Simulation summary

r2SCAN gives Mg2Zn3Ga4 (Fmmm) an absorption cross section per unit volume of a small sphere in water from 400 to 700 nm of 4.4 μm²/μm³ and an absorption cross section per unit volume of a small sphere in water from 700 to 1350 nm of 1.2 μm²/μm³.
r2SCAN gives Al<sub>2</sub>Ag<sub>9</sub>La<sub>3</sub> (Immm) an absorption cross section per unit volume of a small sphere in water from 400 to 700 nm of 28 μm²/μm³ and an absorption cross section per unit volume of a small sphere in water from 700 to 1350 nm of 4.4 μm²/μm³.
r2SCAN predicts that V2Co3Si (P63/mmc) has an absorption cross section per unit volume of a small sphere in water from 400 to 700 nm of 9.2 μm²/μm³ and an absorption cross section per unit volume of a small sphere in water from 700 to 1350 nm of 4.1 μm²/μm³.
r2SCAN gives Zn<sub>16</sub>AgCa<sub>2</sub> (R3m) an absorption cross section per unit volume of a small sphere in water from 400 to 700 nm of 11 μm²/μm³ and an absorption cross section per unit volume of a small sphere in water from 700 to 1350 nm of 3.4 μm²/μm³.
r2SCAN predicts that Ga<sub>5</sub>Pt<sub>2</sub>Ca (Immm) has an absorption cross section per unit volume of a small sphere in water from 400 to 700 nm of 15 μm²/μm³ and an absorption cross section per unit volume of a small sphere in water from 700 to 1350 nm of 4.2 μm²/μm³.
r2SCAN gives Ca4Pt3Ge (Pmm2) an absorption cross section per unit volume of a small sphere in water from 400 to 700 nm of 18 μm²/μm³ and an absorption cross section per unit volume of a small sphere in water from 700 to 1350 nm of 8.1 μm²/μm³.
r2SCAN predicts that Ga<sub>6</sub>AgSc (Cmmm) has an absorption cross section per unit volume of a small sphere in water from 400 to 700 nm of 8.6 μm²/μm³ and an absorption cross section per unit volume of a small sphere in water from 700 to 1350 nm of 2.1 μm²/μm³.
r2SCAN predicts that La3Ni3Ir (Cmcm) has an absorption cross section per unit volume of a small sphere in water from 400 to 700 nm of 13 μm²/μm³ and an absorption cross section per unit volume of a small sphere in water from 700 to 1350 nm of 4.4 μm²/μm³.
r2SCAN gives ZnAu<sub>2</sub>AgBa (I-4m2) an absorption cross section per unit volume of a small sphere in water from 400 to 700 nm of 30 μm²/μm³ and an absorption cross section per unit volume of a small sphere in water from 700 to 1350 nm of 5.3 μm²/μm³.
r2SCAN gives Cu5AuZn6 (Cmmm) an absorption cross section per unit volume of a small sphere in water from 400 to 700 nm of 22 μm²/μm³ and an absorption cross section per unit volume of a small sphere in water from 700 to 1350 nm of 0.69 μm²/μm³.
r²SCAN+rVV10 gives BiPtBa (C2/m) an absorption cross section per unit volume of a small sphere in water from 400 to 700 nm of 19 μm²/μm³ and an absorption cross section per unit volume of a small sphere in water from 700 to 1350 nm of 6.2 μm²/μm³.
r2SCAN gives AuRuNb<sub>2</sub> (P4/mmm) an absorption cross section per unit volume of a small sphere in water from 400 to 700 nm of 11 μm²/μm³ and an absorption cross section per unit volume of a small sphere in water from 700 to 1350 nm of 4.0 μm²/μm³.